Simulation summary

[r²SCAN] tetragonal Al3As2Sb (space group No. 119): minimum optical phonon frequency ω_min at the Γ point (imaginary modes negative) = 78.27 cm^-1, mean electronic dielectric constant ε∞ = 9.018, long-wavelength index of refraction (isotropic average) = 3.003
[MACE-MPA-0 (machine-learned potential)] hcp copper, +3% biaxial strain in the (11-20) plane, other dimensions held: minimum optical phonon frequency ω_min at the Γ point (imaginary modes negative) = 87.38 cm^-1
[r²SCAN] double perovskite MgBa2TeO6: minimum optical phonon frequency ω_min at the Γ point (imaginary modes negative) = 127.1 cm^-1
[PET-OMAD-S (machine-learned potential)] trigonal Zr8Mo4CN3 (space group No. 164): minimum optical phonon frequency ω_min at the Γ point (imaginary modes negative) = -73.88 cm^-1
[LDA] trigonal PbCdSe2 (space group No. 156): minimum optical phonon frequency ω_min at the Γ point (imaginary modes negative) = 11.29 cm^-1
[r2SCAN+D4] GaAlN2 (space group P3m1): minimum optical phonon frequency ω_min at the Γ point (imaginary modes negative) = 191.5 cm^-1
[PBE+D3(BJ)] 1T-tantalum diselenide (space group No. 164), -3% biaxial strain in the (0001) plane: minimum optical phonon frequency ω_min at the Γ point (imaginary modes negative) = 157.3 cm^-1
[MACE-MPA-0 (machine-learned potential)] cubic TiNi2Au (space group No. 225): minimum optical phonon frequency ω_min at the Γ point (imaginary modes negative) = 140.8 cm^-1
[PET-OMAD-S (machine-learned potential)] GaVC2 (space group Cm): minimum optical phonon frequency ω_min at the Γ point (imaginary modes negative) = 74.45 cm^-1
[PBE] rhombohedral Al4PAs3 (space group No. 160), on the lattice of Ga4PAs3: minimum optical phonon frequency ω_min at the Γ point (imaginary modes negative) = 61.20 cm^-1
[SevenNet-0+D3(BJ) (machine-learned potential)] rhombohedral ScAlN2 (space group No. 166): minimum optical phonon frequency ω_min at the Γ point (imaginary modes negative) = 199.9 cm^-1
[r²SCAN] tetragonal InLiO (space group No. 123): minimum optical phonon frequency ω_min at the Γ point (imaginary modes negative) = 90.99 cm^-1
[MACE-MPA-0 (machine-learned potential)] orthorhombic Al2InN3 (space group No. 36), +1.5% biaxial strain in the (001) plane: minimum optical phonon frequency ω_min at the Γ point (imaginary modes negative) = 120.4 cm^-1
[r²SCAN] GaTe, sheet, +3% uniaxial strain in its plane, at right angles to a shortest lattice vector: minimum optical phonon frequency ω_min at the Γ point (imaginary modes negative) = 45.75 cm^-1
[EAM (force field)] trigonal PdCuAl2 (space group No. 164), on the lattice of AuCuAl2: minimum optical phonon frequency ω_min at the Γ point (imaginary modes negative) = 104.3 cm^-1
[PBEsol] rhombohedral YGaN2 (space group No. 166), on the lattice of YInN2: minimum optical phonon frequency ω_min at the Γ point (imaginary modes negative) = -71.80 cm^-1